* H_i near the SiO₂/Si-strained Si₀.₅Ge₀.₅(001) interface, 8.6 Å from interface 1 toward the Si₀.₅Ge₀.₅ bulk, bonded to 1 Ge and 1 Si when q = +1, to 1 Si when q = -1: TASK (remark: one site in one model; a metastable level in HSE06; includes a wider rearrangement of the stack; the same calculation in HSE06 missed its lab check) transition level above valence band of Si0.5Ge0.5 (+1/0) 0.37 eV